First-principles data

Formula; Space group; Case; Method; Result; measured
AlScYN3; P3m1; -; PBEsol; "lattice constant a 3.180 Å; lattice constant c 7.704 Å; density 4.992 g/cm³; mean distance to the nearest neighbour 2.210 Å; shortest distance from N to its first shell of neighbours 2.142 Å; longest distance from N to its first shell of neighbours 2.341 Å"; -
Zn3AuMg2; R-3m; -; r2SCAN; "lattice constant a 5.126 Å; lattice constant c 13.08 Å; density 7.394 g/cm³; mean distance to the nearest neighbour 2.723 Å"; -
α-germanium telluride; R3m; +0.5% biaxial strain parallel to (0001); r2SCAN; "lattice constant a 4.208 Å; lattice constant c 11.00 Å; density 5.915 g/cm³; mean distance to the nearest neighbour 2.821 Å; shortest distance from Te to its first shell of neighbours 2.821 Å; longest distance from Te to its first shell of neighbours 3.298 Å"; "unstrained GeTe (R3m): density = 6.2 g/cm³; unstrained GeTe (rhombohedrally distorted NaCl type, R3m): a = 4.19, c = 10.6 Å"
SiSSe; Ima2; -1% biaxial strain in the (010) plane; HSE06+D3; "lattice constant a 5.624 Å; lattice constant b 10.54 Å; lattice constant c 5.671 Å; density 2.749 g/cm³; mean distance to the nearest neighbour 2.173 Å; shortest distance from Se to its first shell of neighbours 2.264 Å"; unstrained SiSSe (phase not stated): density = 2.63 g/cm³ (orthorhombic, shock-synthesised)